(110)-oriented Co4PtAl5 surface [P4/mmm], 4.0 Å slab by HSE06 (remark: doubtful: the run may have ended in a false, metastable or unconverged electronic or spin state) => density of electronic states g(E) within roughly 0.2 eV on either side of the Fermi level 0.248 states/eV per atom, spin polarisation of the electronic states near the Fermi level 25.48 %, largest local spin magnetic moment μ_spin 1.764 μB
Cd3HgZn2Te6 [P3m1], neutral Hg-on-Te antisite (site 4 of 6), 36-atom cell by HSE06 => calculated widest DOS gap near the Fermi level E_F 0.591 eV, calculated HOMO-LUMO energy gap ΔE_HL 0.000 eV
(010)-oriented PbN3Br surface [Pnma], 8.4 Å slab by HSE06 => calculated band-gap energy 3.94 eV
FePt4Ni4 [I4/mmm] by LDA => net magnetization 0.72 μ_B/atom